DFT results

crystal, space group, case, method, surface energy [J m⁻²]
V3N, C2221, (130) surface plane, r²SCAN, 3.00